DFT results

## Nb3CTe3 (space group No. 11)
DFT-r2SCAN results
density of states at the Fermi level: 0.37 per eV per atom

## Na2SrPuO4 (space group No. 10)
r2SCAN shifted to the HSE06 gap results
long-wavelength index of refraction: 1.84
electronic contribution to the dielectric constant: 3.37
589 nm refractive index: 1.87
Δn (long-wavelength limit): 0.166
birefringence (λ = 589 nm): 0.183
Abbe coefficient: 32

## Y2ScIn2 (space group No. 71)
DFT-r2SCAN results
formation enthalpy: -0.51 eV atom⁻¹

## Ca2NiO3Br (space group No. 129)
DFT-HSE06 results
calculated bandgap: 0.00 eV

## Sn3BiAs4 (space group No. 65)
r2SCAN+rVV10 results
Sn 5s partial density of states at the Fermi level per eV per Sn atom: 0.15
Sn 5p partial density of states at the Fermi level per eV per Sn atom: 0.18
Bi 6s partial density of states at the Fermi level per eV per Bi atom: 0.058
Bi 6p partial density of states at the Fermi level per eV per Bi atom: 0.31
As 4s partial density of states at the Fermi level per eV per As atom: 0.025
As 4p partial density of states at the Fermi level per eV per As atom: 0.34

## SrAu2BiSb (space group No. 11)
r2SCAN+rVV10 results
n(Au 5d) per atom summed over filled states: 9.7
occupied Au 5d band centre relative to EF: -4.96 eV
n(Bi 6s) per atom summed over filled states: 1.9
occupied Bi 6s band centre relative to EF: -11.07 eV
n(Bi 6p) per atom summed over filled states: 3.6
occupied Bi 6p band centre relative to EF: -3.21 eV

## Ag2HgSnSe2S2 (space group No. 42)
r2SCAN+rVV10 results
R(450 nm): 23 %
R(550 nm): 26 %
R(633 nm): 26 %
R(650 nm): 27 %

## ZrSnS2 (space group R-3m)
DFT-r2SCAN results
occupied S 3p band centre relative to EF: -4.10 eV

## Sb2Se (space group No. 164)
r2SCAN+rVV10 results
CIELAB lightness: 82
CIELAB a* (+ red, − green): -1
CIELAB b*: -2
CIELAB chroma C*: 2

## Li4InSbO6 (space group No. 5)
DFT-r2SCAN results
Bader volume averaged over Li sites: 3.2 Å^3
Bader volume averaged over In sites: 11.2 Å^3
Bader volume averaged over Sb sites: 8.8 Å^3
Bader volume averaged over O sites: 14.6 Å^3

## Zr2MnIr (space group No. 123)
DFT-r2SCAN results
optical dielectric constant (real part, 633 nm): -3.8
imaginary part of the dielectric function at 633 nm: 20

## FrLi5(BO3)2 (space group C2/c)
DFT-HSE06 results
calculated bandgap: 4.85 eV